According to vdW-DF2, Ba2SrCaBi2 (P-4m2) has a density of states within about 0.4 eV of the Fermi level of 1.084 states/eV per atom and an energy of mixing from BaCaBi and BaSrBi in the P4/nmm structure of 5.718 meV/atom. According to r2SCAN, Fe substituting for Pd in Pd3In (Pm-3m) (1 in 24) has a density of states within about 0.4 eV of the Fermi level of 0.569 states/eV per atom, a spin polarisation near the Fermi level of -14.28 %, a net spin moment of the cell of 4.652 μB and a largest spin moment on one atom of 3.573 μB. According to HSE06, Sr2Au6AgZn (C2/m) has a density of states within about 0.4 eV of the Fermi level of 0.310 states/eV per atom. At the r2SCAN+rVV10 level, Te(Cd) in monteponite (cadmium oxide) (x_Te = 25%) shows a density of states within about 0.4 eV of the Fermi level of 0.302 states/eV per atom. According to v2-sregTM, neutral Sn(Pt) (12-fold site) in Pt5AlSn (P4/mmm) (28-atom supercell) has a density of states within about 0.4 eV of the Fermi level of 0.263 states/eV per atom. At the HSE06 level, neutral Sb(Ni) in CaNiSb2 (P4/nmm) (32-atom supercell) shows a density of states within about 0.4 eV of the Fermi level of 0.373 states/eV per atom. According to AM05, La(Sr) (4-fold site) in Sr5Ge3 (I4/mcm) (x_La = 10%) (remark: doubtful: the average over energy may be far from the value at the Fermi level itself, and can even change the other way) has a density of states within about 0.4 eV of the Fermi level of 0.402 states/eV per atom. At the HSE06 level, Ag(Pt) in L12 PtCu3 (on 1 of 8 sublattice sites) shows a density of states within about 0.4 eV of the Fermi level of 0.228 states/eV per atom.